DFT results

V_O with 2 added H near the a-Al₂O₃/a-In₃GaZn₂O₈ interface (in the amorphous Al₂O₃, 0.4 Å away from interface 1) was studied in DFT-HSE06 (remark: one site in one model; one charge is only metastable; the passivant doesn't stay bonded at the defect; its depth differs with its charge; this method missed its lab check), where its Et − Ev (+4/+2), a-In₃GaZn₂O₈ equals 2.76 eV.

Within DFT-HSE06, zinc on the hafnium site near the interface of a-HfO₂ on a-In₃GaZn₂O₈ (6-coordinated site (all O) in amorphous In₃GaZn₂O₈, 0.1 Å away from interface 1) (remark: one site in one model; a metastable level; this method missed its lab check) is found to have an Et − Ev (-1/-2), a-In₃GaZn₂O₈ of 1.05 eV, a trap depth below the conduction band of amorphous In₃GaZn₂O₈, -1/-2 transition of 1.21 eV, an Et − Ev (-1/-2), a-HfO₂ of 1.46 eV and a trap depth below the conduction band of amorphous HfO₂, -1/-2 transition of 4.09 eV.